Formula, Symmetry, System, Theory, Remark, Result
wurtzite ZnO, P63mc, "S on O's site next to a vacancy of Zn, charge 0, Cs symmetry, local vibrational mode: the highest of 4 found about its light atoms, mainly a stretch of O-S", r2SCAN, may lie within the host's longitudinal optical band, share of the mode's kinetic energy (on an O 1.75 Å from the defect's S) 0.45; share of the mode's kinetic energy (on the defect's S) 0.20; share of the mode's kinetic energy (on a nearby O) 0.09; angle of the motion from the c axis (for the defect's S) 27 degrees
amorphous oxide of In and Ga in the atomic ratio 2:1, -, O atom (of those within 4 Å) whose 1s level changes most at an O vacancy (charge 0), HSE06 on r2SCAN geometries, such values missed their lab check; a learned potential made the glass; some sites may ionize in a larger cell; some sites aren't minima in HSE06; some sites include a lasting rearrangement of the glass, size of the quadrupole coupling C_Q of ¹⁷O (mean over the 8 sites where it's bonded to 3 In and 1 Ga) 2.76 MHz; size of the quadrupole coupling C_Q of ¹⁷O (mean over the 3 sites where it's bonded to 4 In) 3.42 MHz; size of the quadrupole coupling C_Q of ¹⁷O (mean over the 5 sites where it's bonded to 1 In and 2 Ga) 4.42 MHz
fluorite CaF2, -, "Si interstitial, in the lowest form on its migration path", r2SCAN, a rival form or path lies close; not checked against measurements, lowest principal value of the elastic dipole (positive if it expands the crystal) (charge 0) 17.2 eV; middle principal value of the elastic dipole (positive if it expands the crystal) (charge 0) 17.7 eV; highest principal value of the elastic dipole (positive if it expands the crystal) (charge 0) 19.7 eV
Al, "Fm-3m, No. 225", "He interstitial, most stable site, He taken from He gas", PBEsol on rescaled r2SCAN geometries, not checked against measurements, solution energy (without zero-point energy) 3.37 eV; solution energy (with zero-point energy from r2SCAN) 3.46 eV
amorphous oxide of Ga and Zn in the atomic ratio 1:5, -, "O atom (bonded to 2 Ga and 1 Zn; 3.48 Å from the defect) at interstitial H (charge +1; as a hydroxyl; nearest metals Zn at 2.3 Å, Zn at 2.4 Å, Zn at 2.4 Å, Ga at 2.6 Å and Zn at 3.1 Å)", r2SCAN, "not checked against measurements; a learned potential made the glass; includes a lasting rearrangement of the glass; without the cell's charged background, about 0.2 eV higher per unit of positive charge; with the core hole its sign may differ", initial-state O 1s binding-energy shift (relative to its element's mean in the defect-free film) 0.07 eV; initial-state O 1s binding-energy shift (relative to the same atom without the defect) 0.04 eV
splitting of surface-bound Si2H6 into 2 surface-bound SiH3 fragments on the (321) face of molybdenum already carrying 3.6 N(CH3)2 per square nanometer, -, 1.11 nm² cell, RPBE//rev-vdW-DF2, "an adsorbed state may be short-lived; only a state on top of the layer, and a chemisorbed one may have been missed; it may split as it lands; the layer rearranges into a higher form than its reference, and a lower one may exist; getting through the layer probably has a higher barrier; only an estimate, as no saddle converged; the reactant is unbound in this method, so this means little", activation barrier from the adsorbed reactant 1.72 eV
4H-SiC, "P6_3mc, No. 186", "Nb substituting for Si, 4H polytype, charge 0, spin 1/2, on the quasi-cubic site of Si, about C1 symmetry, nucleus: Nb with 4 C at 2.02 to 2.12 Å, part of the defect and with the most spin", PBEsol on HSE06 geometries, not fully relaxed, net spin on the atom (in its Voronoi cell) 0.580 electrons
RuO2, "P4_2/mnm, No. 136", "He interstitial, most stable site, He next to 6 O and 2 Ru, He taken from He gas", r2SCAN+rVV10 on rescaled r2SCAN geometries, "not checked against measurements; run without spin, though r2SCAN would give the crystal moments", solution energy (without zero-point energy) 2.11 eV; solution energy (with zero-point energy from r2SCAN) 2.22 eV
zircon-type ZrSiO4, -, "P–F defect pair (P_Si–F_O), charge -1, spin 1/2, about C1 symmetry, nucleus: P with 3 O at 1.62 to 1.65 Å, part of the defect, 3.06 Å from the atom with the most spin", DD-PBE0 on HSE06 geometries, this charge is never the stable one; the isotropic part lacks core polarization, isotropic ³¹P hyperfine coupling a 269 MHz; axial ³¹P hyperfine coupling b (A∥ = a + 2b) 11.3 MHz
Zn2SnO4 (P4122) doped to 3.1×10²¹ cm⁻³ with Ce on the Zn sublattice (12.5% of sites), -, "periodic array of neutral dopants, site beside 4 O, at the undoped r2SCAN lattice, no spin-orbit coupling", LAK on r2SCAN geometries, not checked against measurements, mean energy of the lowest majority-spin Ce f level in the conduction band (above the valence band edge) 3.44 eV; bottom of the lowest majority-spin Ce f level in the conduction band (above the valence band edge) 3.41 eV; top of the lowest majority-spin Ce f level in the conduction band (above the valence band edge) 3.45 eV; filling of the lowest majority-spin Ce f level in the conduction band 100 %; share on Ce of the lowest majority-spin Ce f level in the conduction band 98 %
hydrolysis of the Si–N bond in the silicon nitride cluster model SiF3-NHSiH3 by water in aqueous solution, -, "6 further explicit waters, in pure water, associative path", ωB97M-V/SMD//B3LYP-D4, "this method missed its lab check; no saddle was found, so a constrained structure stands in for it", electronic energy of the third transition state relative to the separated reactants (Si-N breaks) -50.4 kJ/mol
polar o-phase (Pca21) Hf0.5Zr0.5O2 (100) film with 6 layers of metal ions and vacuum on both sides, -, "polar axis c, Hf and Zr in alternate planes, 1×2 cell, bare, doped with 2 Sc for Hf and 1 O vacancy per 51 Å² cell, dopants in the second cation layer at the face with the lower vacuum level before doping", r2SCAN+rVV10, not checked against measurements; the doped film is only metastable, mean change on doping in the bond vectors of cation layer 1 (counted from the face with the higher vacuum level before doping) 0.01 Å; mean change on doping in the bond vectors of cation layer 2 (counted from the face with the higher vacuum level before doping) 0.01 Å; mean change on doping in the bond vectors of cation layer 3 (counted from the face with the higher vacuum level before doping) 0.03 Å; mean change on doping in the bond vectors of cation layer 4 (counted from the face with the higher vacuum level before doping) 0.10 Å; mean change on doping in the bond vectors of cation layer 5 (counted from the face with the higher vacuum level before doping) 0.41 Å; mean change on doping in the bond vectors of cation layer 6 (counted from the face with the higher vacuum level before doping) 0.46 Å
amorphous oxide of In and Ga in the atomic ratio 1:5, -, "In atom (bonded to 6 O; 3.52 Å from the defect) at an O vacancy holding one H (charge -1; as H on metal; the missing O was bonded to 3 Ga; nearest metals Ga at 2.0 Å, Ga at 2.2 Å, Ga at 2.2 Å, Ga at 3.4 Å and In at 3.5 Å)", HSE06 on r2SCAN geometries, "such values missed their lab check, which had only other elements; a learned potential made the glass; it may ionize in a larger cell; metals trap two of the electrons, and in HSE06 such forms are almost never as stable as charge +1", quadrupole coupling C_Q of ¹¹⁵In 148 MHz
"Si0.5Ge0.5(100) with OH on the Si atom and H on the Ge atom of every dimer, alternating sides along the row", -, "band of the symmetric Si-C stretch of CH3 bonded to Si (mixed with the symmetric Si-O stretch of O bonded to two Si; the lower in wavenumber of 2 such; one mode per cell) at the reacting site after the step O-H* + SiMe3(NMe2) → O-SiMe3* + HNMe2, 1.2 nm² cell", r2SCAN+rVV10, one random arrangement of the alloy; the product may have lower forms, mean length of the stretching bonds 1.863 Å; Cartesian force constant between the bond's two atoms (along the bond) 14.8 eV/Å²; share of the named motion in the band 36 %
diamond cubic Si, -, "Cr–Au defect pair (Cr_i–Au_Si), charge -1, spin 2, about Cs symmetry, nucleus: Si with 4 Si at 2.36 Å, 6.08 Å from the atom with the most spin, mean of 2 alike", HSE06, sensitive to the k-mesh; the isotropic part lacks core polarization, isotropic ²⁹Si hyperfine coupling a 5.67 MHz; axial ²⁹Si hyperfine coupling b (A∥ = a + 2b) 0.71 MHz
polar orthorhombic (Pca21) HfO2 with Ca on 6.25% of the cation sites and compensating vacancies on 3.12% of the O sites, -, "(001) film at -2% biaxial strain, one quasi-random Hf30Ca2O62 cell, uniform polarization reversal with the polar and spacer layers swapping roles", LDA, the same calculation in r2SCAN+rVV10 missed its lab check; real films switch at far lower fields, intrinsic coercive field from the path's steepest slope (forward) 10.2 MV/cm; intrinsic coercive field from the path's steepest slope (backward) 4.4 MV/cm